Compound & Space group & Case & measured & Theory & Remark & Result \\
\hline
stannite Cu$_2$CdSiTe$_4$ & - & +0.8% uniaxial strain along [110] & - & WC & - & calculated smallest direct gap 0.290 eV \\
CoCuSn$_2$ & P$\bar{3}$m1 & -2.4% biaxial strain in the (11-20) plane & - & DFT-PBEsol & doubtful & strain normal to the (11-20) plane 2.618 % \\
Al$_4$PAs$_2$Sb & Cm & on the lattice of Ga4PAs2Sb & - & DFT-PBE & without LO-TO splitting & highest zone-center phonon frequency 397 cm⁻¹ \\
cubic barium titanate & - & +2% uniaxial strain along [111], other dimensions held & unstrained BaTiO3 (Pm-3m): band gap 3.41 eV (thermal gap from high-temperature equilibrium conductivity (above 600 C), conductivity minimum vs PO2) & GW (G0W0@PBE) & - & calculated smallest direct gap 2.960 eV \\
InHgS & P4/mmm & - & - & DFT (LDA) & - & volume 26 Å³ per atom \\
K6MnO4 & P63mc & - & - & PBE+U & - & volume 20 Å³ per atom \\
gallium bismuthide & F$\bar{4}$3m & on the lattice of GaSb & - & DFT (LDA) & - & mean distance to the nearest neighbour 2.624 Å; mean distance from the Bi site to its 4 nearest neighbours 2.624 Å \\
aluminum nitride & P6$_3$/mmc & - & - & DFT (LDA) & - & energy relative to the wurtzite structure 266.1 meV/atom \\